Simulation summary

| Formula | Symmetry | Case | Theory | Remark | Result | measured |
|---|---|---|---|---|---|---|
| ReTe₂ | Pa3̄ | - | LDA | doubtful | mean density of states in a window of roughly ±0.4 eV centred on EF 0.975 states/eV per atom | - |
| antiperovskite InLa₃N | Pm3̄m | at 1 GPa | PBE+D3 | without LO-TO splitting | top zone-centre optical mode 315 1/cm | - |
| Al₃AsPSb | P3m1 | +2% uniaxial strain along [11-20], other dimensions held | PET-OMAD-S+D3(BJ) (machine-learned potential) | without LO-TO splitting | top zone-centre optical mode 423 1/cm | - |
| Li2WO4 | Fd-3m | -1.2% biaxial strain in the (001) plane | optB88-vdW | - | energy difference ΔE with respect to the unstrained lattice 1.062 meV per atom; average in-plane stress (σxx + σyy)/2 (tensile > 0) -1.421 GPa | - |
| N₅Sc₃Y₂ | C2/m | +3% uniaxial strain along [100] | PBEsol | - | unit-cell parameter a 11.18 Å; lattice parameter b 3.263 Å; unit-cell edge length c 8.075 Å; density 5.013 g/cm³; average nearest-neighbour interatomic distance 2.248 Å; shortest Y–neighbor distance in the first coordination shell 2.339 Å | - |
| cubic ZrO2 | Fm-3m | at 6 GPa | PET-OMat-S (machine-learned potential) | without LO-TO splitting | top zone-centre optical mode 567 1/cm | ZrO2 (monoclinic, P21/c) at ambient pressure: highest zone-centre phonon = 757 cm⁻¹ (highest Raman-active mode, Raman spectroscopy) |
| HgS₂Se₂SnZn | C2 | - | PBEsol | - | unit-cell parameter a 7.949 Å; lattice parameter b 10.88 Å; unit-cell edge length c 5.669 Å; density 5.713 g/cm³; average nearest-neighbour interatomic distance 2.410 Å; ∠(a, c) of the conventional cell 134.0 degrees | - |
| Sn2GeSiO8 | Cmm2 | - | MACE-MPA-0 (machine-learned potential) | - | Hill-averaged shear modulus GH 115.8 GPa; polycrystalline Young's modulus (Hill) 291.2 GPa; Poisson's ratio (Hill) 0.257; longitudinal wave speed cL in a polycrystal 7.635 km s⁻¹; polycrystalline transverse sound velocity 4.367 km s⁻¹; elastic-constant Debye temperature TD 657.2 K | - |
| Ru4Pb3Si | R3 | - | PBEsol | - | heat of formation 0.31 eV atom⁻¹ | - |
| SSe₂Zn₃ | P3m1 | +1% uniaxial strain along [1-100] | Stillinger-Weber (force field) | - | volume 21.9 Å³/atom | - |
| O₃PdSr₂ | Immm | +3.6% biaxial strain in the (001) plane | PBE | - | minimum optical phonon frequency ω_min at the Γ point (imaginary modes negative) -63.15 1/cm | - |
| ordered Ge₀.₂₅Si₀.₇₅O₂ | C2 | -1.6% biaxial strain in the (100) plane | MS2 | - | calculated minimum direct energy gap 5.218 eV | - |
| ordered Hf₀.₆Zr₀.₄N | C2/m | -2% uniaxial strain along [100] | PBE | - | volume 11.8 Å³/atom | - |
| tetragonal KNbO₃ | - | -2.25% uniaxial strain along [110] | LDA | doubtful | orientationally averaged effective hole mass (harmonic average) 1.470 m_0 | - |
| CNZr₂ | P3m1 | - | r2SCAN | doubtful: it includes the strain energy of another functional's geometry | configurational energy (P3̄m1 ordering taken as zero) -19.33 meV per atom | - |
| AlGaO₃ | R3c | - | SevenNet-0+D3(BJ) (machine-learned potential) | - | minimum optical phonon frequency ω_min at the Γ point (imaginary modes negative) 177.5 1/cm | - |